Computed values

Crystal, System, Functional, Remark, Result
"thermal ALD of NiSi on Ni/Si-terminated NiSi(111) from NiCp2, then SiH3CH3", "doses: 10 Pa for 2 s then 100 Pa for 10 s, with 5 s purges", a mean-field microkinetic model on optB88-vdW//rev-vdW-DF2 (worse than guessing on published processes), "this model missed its lab check; the model has no sink for the precursor's carbon, so any that stays limits growth; no growth of NiSi, with solid C favoured; that may be false, as this functional puts deposition too far uphill; not yet steady", net Ni deposition per ALD cycle at 300 °C 0.014 atoms/nm²; net Si deposition per ALD cycle at 300 °C 0.018 atoms/nm²
"thermal ALD of NiSi2 on Si-terminated NiSi2(111) from NiCl2, then SiH4, then H2", "doses: 10 Pa for 2 s then 100 Pa for 10 s then 100 Pa for 10 s, with 5 s purges", a mean-field microkinetic model on r2SCAN+rVV10//rev-vdW-DF2 (worse than guessing on published processes), "this model missed its lab check; growth from the precursor alone may be false; some by-products' volatility is assumed; saturation is unsure, as dense layers rebuild the surface; no growth of NiSi2; that may be false, as this functional puts deposition too far uphill; not yet steady", net Ni deposition per ALD cycle at 100 °C 0.036 atoms/nm²; net Si deposition per ALD cycle at 100 °C -0.0059 atoms/nm²; net Ni deposition per ALD cycle at 200 °C 0.15 atoms/nm²; net Si deposition per ALD cycle at 200 °C 0.074 atoms/nm²